amorphous InGaZnO4 with a low mass density of 5.53 g cm⁻³, Zn atom (bonded to 4 O; to 5 O without the defect; 2.36 Å from the defect) at an O vacancy (charge +2; the missing O was bonded to 2 Ga and 3 Zn; nearest metals Zn at 2.1 Å, Ga at 2.2 Å, Zn at 2.4 Å, Zn at 2.4 Å and Ga at 2.8 Å); HSE06 on r²SCAN geometries (remark: such values missed their lab check; a learned potential made the glass; includes a lasting rearrangement of the glass); ⁶⁷Zn NQCC (C_Q): 16.1 MHz
a-In–Ga–Zn–O with cation ratio In:Ga:Zn = 1:3:6, Zn atom (neighbours O at 1.92, 1.98, 2.15, 2.22 and 2.30 Å; nearest metal Ga at 2.80 Å; 3.67 Å from the defect) at interstitial H (charge +1; as a hydroxyl; nearest metals Zn at 2.4 Å, Ga at 2.4 Å, Ga at 2.5 Å, Ga at 2.5 Å and Zn at 2.6 Å); LAK on r²SCAN geometries (remark: such values missed their lab check; a learned potential made the glass; includes a lasting rearrangement of the glass); ⁶⁷Zn NQCC (C_Q): 17.8 MHz; η (EFG): 0.57
amorphous In-Zn mixed oxide with a molar In-to-Zn ratio of 1:5, Zn atom (bonded to 4 O; to 5 O without the defect; 3.94 Å from the defect) at an O vacancy (charge 0; the missing O was bonded to 1 In and 4 Zn; nearest metals Zn at 1.7 Å, Zn at 1.7 Å, In at 2.3 Å, Zn at 2.3 Å and Zn at 2.4 Å); r²SCAN (remark: such values missed their lab check; a learned potential made the glass; it may ionize in a larger cell); ⁶⁷Zn NQCC (C_Q): -12.3 MHz; η (EFG): 0.85
a-In–Ga–Zn–O with cation ratio In:Ga:Zn = 1:1:2, Zn atom (bonded to 4 O at 1.89 to 2.02 Å), quenched structure 1, no defects; LAK on r²SCAN geometries (remark: such values missed their lab check; a learned potential made the glass); ⁶⁷Zn NQCC (C_Q): -15.5 MHz